Calculated properties

Calculations on Pb4SnSe2Te3 (space group R3m) with rSCAN yield a computed smallest direct gap of 0.594 eV. With HSE06, we obtain for Hg3CdBe3S7 (space group R3m, No. 160) a computed smallest direct gap of 1.215 eV. With r2SCAN+D3(BJ), we obtain for InBrI2 (space group P-1, No. 2) (at 4 GPa) a computed smallest direct gap of 1.118 eV. Calculations on barium metasilicate (space group P2_12_12_1, No. 19) ((001) in-plane biaxial strain of +1.2%) with SCAN0 yield a computed smallest direct gap of 7.423 eV and a median energy of the optical transitions of 14.28 eV. With ωB97X, we obtain for NaBiZr2O6 (space group C2/m) a computed smallest direct gap of 8.860 eV. Calculations on K2LiAg3V2O8 (space group P-4) (-2% biaxial strain in the (001) plane) with r²SCAN yield a computed smallest direct gap of 2.166 eV. With N12, we obtain for C2H4N2NiSe4 (space group P21/c) a computed smallest direct gap of 0.986 eV. With DD-r2SCANH, we obtain for MgCu2SiSSe3 (space group Cm) a computed smallest direct gap of 2.472 eV. With HSEsol, we obtain for a sheet of W2S3Te a computed smallest direct gap of 2.198 eV. Calculations on TaPb2ScO6 (space group P4/mbm, No. 127) (uniaxially strained by -3% along [100]) with r²SCAN yield a computed smallest direct gap of 2.192 eV. With PBEsol, we obtain for AlIn2N3 (space group I4/mmm, No. 139) a computed smallest direct gap of 1.631 eV. Calculations on SnPbTe2 (space group P4/mmm, No. 123) with r²SCAN yield a computed smallest direct gap of 0.223 eV. With HSE06+D3, we obtain for C2N2Te (space group Cmce, No. 64) (at 3 GPa) a computed smallest direct gap of 3.986 eV and a hole mass (harmonic mean over directions) of 0.970 m_e. With PBEsol, we obtain for Cd5Be3S7Te (space group Cm) (-3% uniaxial strain along [010]) a computed smallest direct gap of 1.144 eV. With HSE06+D3, we obtain for bismuth disulfide (space group C2/m, No. 12) (cell parameters taken from SbS2) a computed smallest direct gap of 1.447 eV. With HSE03, we obtain for RbCN5O2 (space group Cc, No. 9) a computed smallest direct gap of 4.120 eV. With r²SCAN, we obtain for Al2Cu2GeO6 (space group C2/m, No. 12) a computed smallest direct gap of 1.864 eV. With r²SCAN, we obtain for C4H10NO5Re (space group Pca2_1, No. 29) (at 2 GPa) a computed smallest direct gap of 4.044 eV. With r2SCAN+D4, we obtain for C28H32ZnO9 (space group C2, No. 5) (cell parameters taken from C28H32CdO9) a computed smallest direct gap of 3.061 eV. With optB88-vdW, we obtain for C26H18N4Ni (space group Cmc21) a computed smallest direct gap of 1.376 eV. With HSE06+D3, we obtain for arsenious oxide (space group R3m, No. 160) a computed smallest direct gap of 4.537 eV. In the lab, As2O3 (monoclinic, P21/c) shows a band gap of 4.0 eV. With PBEsol, we obtain for Al3GaP2Sb2 (space group Amm2, No. 38) a computed smallest direct gap of 0.418 eV. Calculations on HgZnCdMgTe4 (space group Pmm2, No. 25) with SCAN+rVV10 yield a computed smallest direct gap of 0.841 eV. Calculations on Hf4Sr3BaO12 (space group Amm2, No. 38) with r²SCAN yield a computed smallest direct gap of 4.525 eV. Calculations on Mg2Hg3Zn2Te7 (space group R3m) (-2.25% biaxial strain in the (10-10) plane) with revPBE0 yield a computed smallest direct gap of 1.652 eV. Calculations on Mg4SSe2Te (space group C222, No. 21) with revTPSS yield a computed smallest direct gap of 2.598 eV. With CAM-B3LYP, we obtain for SnGeSi6 (space group I-4, No. 82) ((100) in-plane biaxial strain of +2.4%) a computed smallest direct gap of 3.596 eV. With SG4, we obtain for Lu2SeO5 (space group Aem2, No. 39) (cell parameters taken from Bi2SeO5) a computed smallest direct gap of 3.979 eV. With HSE06, we obtain for Na2GeN2 (space group C2/m, No. 12) a computed smallest direct gap of 1.702 eV. Calculations on elemental silicon (space group C2/m, No. 12) with GW (G₀W₀@PBEsol) yield a computed smallest direct gap of 1.024 eV. In experiments on Si (Fd-3m), the smallest direct gap is 3.4 eV (300 K). With DD-r2SCANH, we obtain for MgSrS2O8 (space group R-3, No. 148) a computed smallest direct gap of 10.63 eV. Calculations on Tl3AgNa2S6 (space group C2/m, No. 12) ((001) in-plane biaxial strain of +1.5%) with HSE06 yield a computed smallest direct gap of 1.047 eV, an energy relative to the unstrained cell of 3.137 meV/atom and a mean in-plane stress, positive in tension of 1.520 GPa.